DFT results

Task: estimate the GGA-PBE result for a (001) slab of pyrite-type PdF₂ (5.3 Å film) (remark: doubtful: the cells may differ in a second way, such as a distortion that only some of them made, so their differences needn't come from the stated change).
Answer: E_vac − E_VBM 6.60 eV

Task: estimate the r2SCAN+rVV10 result for a neutral Si vacancy (V_Si) (next to 3 Mo, 5 Si and 2 W) in ordered Mo₀.₅W₀.₅Si₂ (Cmmm) (36-atom cell, from the pure elements) (remark: doubtful: it includes the strain energy of another functional's geometry).
Answer: defect formation enthalpy ΔHf 3.03 eV

When BiFeO3 (R3c) is measured, the ordered moment is 3.8 μB (for Fe, approximate).
Q: What does GGA-PBE give for rhombohedral BiFeO₃ (R3c)?
A: The largest atomic spin magnetic moment is 3.701 Bohr magnetons.

Experimentally, bulk AlAs (F-43m) has a smallest direct gap of 3.02 eV (298 K, at zone centre).
Q: What does GGA-PBEsol give for the (11-20) surface of wurtzite AlAs (P63mc) (4.0 Å film)?
A: The theoretical smallest direct gap is 2.065 eV.

Q: What does EAM (force field) give for L11 PtPd (R3̄m)?
A: The volume is 14.7 Å3/atom.

Q: What does PET-OMat-S (machine-learned potential) give for Hf₂ZrSTeSe₄ (Cm) (remark: doubtful: it includes the strain energy of another functional's geometry)?
A: The formation energy is -1.29 eV per atom.

Q: What does GFN1-xTB (tight binding) give for Pb₆Se₂STe₃ (Cm)?
A: The ω_max(Γ) of the simulation cell is 241.0 1/cm.

Task: estimate the DFT-LDA result for a sheet of 1T-PtSe2 (P-3m1) (1 layer).
Answer: conduction band minimum below the vacuum level 4.61 eV

Task: estimate the PBE+D3(BJ) result for a neutral S vacancy (V_S) (site 3 of 6) in HfZrS₃Se (P3m1) (36-atom cell, from the pure elements).
Answer: defect formation enthalpy ΔHf 3.62 eV

Q: What does rev-vdW-DF2 give for a Te dopant on a Se site (Te_Se) (site 1 of 2) in W₃MoS₄Se₄ (Pmm2) (1 in 8)?
A: The theoretical max. energy gap near EF is 0.648 eV and the theoretical electronic gap between occupied and empty levels is 0.648 eV.

In the lab, NiSi (Pnma) shows a work function of 4.82 eV.
Task: estimate the vdW-DF-C09 result for a (100) slab of orthorhombic NiSi (Pnma) (5.2 Å film).
Answer: vacuum work function 4.88 eV

Q: What does PBE+D3(BJ) give for a film, in (110) orientation, of InN (about 8 Å thick)?
A: The density of states within about 0.2 eV of the Fermi energy is 0.239 states/eV per atom.

Task: estimate the PBEsol+D3(BJ) result for As2Sb2SeTe5 (Pm).
Answer: formation energy -0.07 eV per atom

Q: What does PET-MAD-S 1.6+D3(BJ) (machine-learned potential) give for a sheet of Ti2AsPCl2 (Pm) (1 layer)?
A: The cleavage energy is 0.45 J m-2.

Task: estimate the GGA-PBE result for a (112̄0) slab of IrAl₃ (P6₃/mmc) (6.4 Å film).
Answer: specific surface energy 1.28 J m-2

Task: estimate the GGA-PBEsol result for AgInBi (Imm2).
Answer: volume 24.1 Å3/atom